rev-vdW-DF2 gives CH3CH(CH3)CH(CH3)CH3(ads) on Ru(10-11) (remark: this method missed its lab check) an adsorption energy (negative if bound) of -0.77 eV and a formation energy (against CH4(g) and H2(g)) of 2.40 eV.

HSE06 predicts that Re incorporated on the Hf sublattice (Re_Hf) in ferroelectric orthorhombic HfO2 (chemical potentials referenced to the elemental phases) (remark: a hybrid suits this metal reservoir poorly; not checked against measurements) has a formation energy with Fermi level at valence band top (charge -1) of 12.24 eV, a formation energy with Fermi level at valence band top (charge -2) of 17.15 eV and a formation energy with Fermi level at valence band top (charge -3) of 22.13 eV.

HSE06 (relaxed in HSE06) gives amorphous InGaZnO4 containing an O_i defect (per-site values, averaged) (remark: a learned potential made the glass; not checked against measurements, and a related check on crystals missed) an effective correlation energy U of -0.82 eV.

PW6B95-D3(BJ)//ωB97X-D3(BJ) predicts that the gas-phase reaction RuO4 + Si(NH2)(OSiH3)3 → RuO3(OSi(OSiH3)3)(NH2) (second reactant: a molecular model of an amino group on oxide; surface modeled: silicon oxynitride) (remark: not checked against measurements; a species has a lower, rearranged form) has a reaction enthalpy at 298 K of 27.1 kJ/mol.

LAK on r2SCAN geometries predicts that an O atom (bonded to 2 In and 2 Zn; 2.81 Å from the defect) at interstitial H (charge +1; as a hydroxyl; nearest metals Zn at 2.4 Å, Zn at 2.6 Å, Zn at 2.6 Å, In at 2.7 Å and In at 2.8 Å) in amorphous InZnO_x (In/Zn = 1/2) (remark: such values missed their lab check; a learned potential made the glass) has a quadrupole coupling C_Q of ¹⁷O of 2.14 MHz.

r2SCAN predicts that layered hexagonal phase of AlN with a lutetium cation fraction of 41.7%, constrained to stay flat (unstressed, disorder represented by a single Al28Lu20N48 quasirandom cell) (remark: not checked against measurements) has an energy relative to the wurtzite phase of 136.5 meV per formula unit.

PBE0-D3(BJ) gives the gas-phase reaction AsH2(NEtMe) → AsH2(NHMe) + C2H4 (remark: not checked against measurements) an activation enthalpy at 298 K (one step) of 263.1 kJ/mol and an activation entropy at 298 K and 1 bar (one step) of 1 J/(mol K).

HSE06 ΔSCF on r2SCAN+rVV10 geometries gives a C atom (in a molecule with no bond to the surface; bonded to 2 H and 2 C; one of 2 alike) of intact adsorbed trimethyl(pyrrolidino)silane on amorphous SiO2 surface at a coverage of 4.1 OH per nm² (surface coverage 0.69 nm⁻²) (remark: its lab check passed, but had no case like this; one small patch, and a learned potential made the glass; the surface is metastable, as it has a lower form; at best metastable, as a reacted form is lower) a core-level C 1s binding energy (from the vacuum level of the adsorbate-free surface, calibrated to one measured line) of 290.17 eV.

HISS gives an N dangling bond (backed by two Si) with added H near the interface of SiO2 on Si3N4 (distance from interface 2 into the amorphous Si3N4: 6.6 Å) (remark: one site in one model; a lower structure may be missing; not checked against measurements) a binding energy (positive if bound) relative to a free H atom (charge +1 before and after) of 3.82 eV, a binding energy (positive if bound) relative to a free H atom (charge 0 before and after) of 4.87 eV, a binding energy (positive if bound) relative to a free H atom (Fermi level at the VBM of amorphous Si3N4) of 4.12 eV, a binding energy (positive if bound) relative to a free H atom (Fermi level at mid-gap of amorphous Si3N4) of 4.22 eV and a binding energy (positive if bound) relative to a free H atom (Fermi level at the CBM of amorphous Si3N4) of 1.58 eV.

CCSD(T)//ωB97X-D3(BJ) predicts that the process e⁻ + RhCl(CO) → RhCl⁻ + CO (DEA, gas phase) (remark: not checked against measurements; a ground state's spin is unsure) has a thermochemical threshold energy at 0 K of 0.37 eV.

r2SCAN predicts that CoSi2 (Fm-3m, cubic) (fluorite lattice, [111] tensile loading under constant 4 GPa hydrostatic confinement, all other strains free to relax, stress and strain as increments from the hydrostatic preload) (remark: the structure may change to another form before the highest stress) has a true tensile stress (at 9.4% tensile strain) of 14.5 GPa, a true tensile stress (at 10% tensile strain) of 14.4 GPa, a true tensile stress (at 12.5% tensile strain) of 18.5 GPa, a true tensile stress (at 15% tensile strain) of 23.5 GPa, a true tensile stress (at 17.5% tensile strain) of 27.8 GPa and a true tensile stress (at 20% tensile strain) of 31.6 GPa.

optB88-vdW//rev-vdW-DF2 gives Zr3Al2 (P4_2/mnm, tetragonal) (remark: not checked against measurements) a harmonic free energy of formation at 200 °C of -0.385 eV/atom, a harmonic free energy of formation at 300 °C of -0.382 eV/atom and a harmonic free energy of formation at 400 °C of -0.379 eV/atom.

LAK on r2SCAN geometries gives a Ga atom (bonded to 4 O; 3.91 Å from the defect) at interstitial H (charge -1; as a hydroxyl; nearest metals Ga at 2.0 Å, Ga at 2.5 Å, Ga at 2.5 Å, Ga at 3.1 Å and Ga at 3.7 Å) in Ga2O3 (amorphous) (remark: such values missed their lab check; a learned potential made the glass; metals trap two of the electrons, and in HSE06 such forms are almost never as stable as charge +1) a quadrupole coupling C_Q of ⁷¹Ga of -19.3 MHz.

PBEsol + transition-state theory with r2SCAN vibrations predicts that OsSi (Pm-3m) (0.2 at.% excess Si) (remark: the same calculation in r2SCAN missed its lab check on diffusion in compounds; a lower path may exist) has a Arrhenius activation energy at 300 °C of the net-transport (not tracer) diffusivity of whole formula units of 4.39 eV, a log10 of the net-transport (not tracer) diffusivity of whole formula units in cm²/s at 100 °C of -59.2, a log10 of the net-transport (not tracer) diffusivity of whole formula units in cm²/s at 300 °C of -38.0 and a log10 of the net-transport (not tracer) diffusivity of whole formula units in cm²/s at 400 °C of -32.8.

HSE06 (relaxed in HSE06) + transition-state theory with r2SCAN prefactors predicts that O-vacancy defect in an a-In-Zn-O film composition of In:Zn = 2:1 (atomic) (number of atoms: 168, sample index: 4) (remark: a learned potential made the glass; not checked against measurements) has an activation energy of the defect's diffusivity (charge +2, 100 to 400 °C) of 1.16 eV and a log10 of the diffusivity's Arrhenius prefactor in cm²/s (charge +2, 100 to 400 °C) of -0.9.

r2SCAN-D4//ωB97X-D3(BJ) gives the gas-phase dissociative electron attachment e⁻ + Al(MeCp)Me2 → AlMe2 + MeCp⁻ (remark: not checked against measurements) a thermochemical threshold energy at 0 K of 1.65 eV.